formula; method; result
O hopping along Si³⁺-Si³⁺-O at a Si(001)/SiO2 interface, model B (entry 2: Si-Si 2.26 Å, Si-O-Si 125°); HSE06; "reaction energy of the hop 6.28 eV; diffusion barrier 7.20 eV"
O adsorbed on an Ac/Th/Ac(111) sandwich structure strained by -4.8%; PET-MAD (a learned potential); "ΔE_ads(O, θ = 1/4 ML) -6.28 eV; oxygen adsorption energy for the coverage step from 1/4 to 1/2 ML -6.15 eV; oxygen adsorption energy for the coverage step from 1/2 to 1 ML -6.06 eV; perpendicular stretch frequency ν_⊥ of O adatoms at 1/4 ML 294 1/cm"